Q: What does DFT-r2SCAN give for PdPtAg2 (P6_3/mmc)?
A: The mean imaginary part of the interband dielectric function from 800 to 2500 nm is 23.

Q: What does DFT-r2SCAN give for PrPd2As2 (I4/mmm)?
A: The mean imaginary part of the interband dielectric function from 800 to 2500 nm is 28.

Task: estimate the DFT-r2SCAN result for Hf3NiSi3 (C2/m).
Answer: mean imaginary part of the interband dielectric function from 800 to 2500 nm 34

Q: What does r²SCAN+rVV10 give for Ba2InN (Cmcm)?
A: The mean imaginary part of the interband dielectric function from 800 to 2500 nm is 11.

Q: What does r²SCAN+rVV10 give for Ba3RhZn (Pmmn)?
A: The mean imaginary part of the interband dielectric function from 800 to 2500 nm is 25.

Task: estimate the DFT-r2SCAN result for Ti2FeIn (P4/mmm).
Answer: mean imaginary part of the interband dielectric function from 800 to 2500 nm 30

Q: What does DFT-r2SCAN give for NiCu2Au4 (I4/mmm)?
A: The mean imaginary part of the interband dielectric function from 800 to 2500 nm is 35.

Q: What does DFT-r2SCAN give for Zr4Bi2Sb (I-42d)?
A: The mean imaginary part of the interband dielectric function from 800 to 2500 nm is 36.